Calculated properties

HfRaO₃ [Pm-3m], neutral native O interstitial, 35-atom supercell
functional: HSE
remark: doubtful
calculated widest band gap in the vicinity of the Fermi level: 3.007 eV